Calculated properties

Compound; Space group; Theory; Density of states N(E) averaged over approximately EF ± 0.4 eV [states/eV per atom]
Ti₂TaGe; P4/mmm, No. 123; HSE03; 0.642